Simulation summary

HZO [P21, #4], Sc replacing Zr, ordered alloy
functional: DD-RSH-CAM
nearest-neighbour Sc–O distance, charge state +1: 2.01 Å
scandium displacement from the lattice site in the +1 charge state: 0.29 Å
nearest-neighbour Sc–O distance, charge state -1: 2.06 Å
scandium displacement from the lattice site in the -1 charge state: 0.04 Å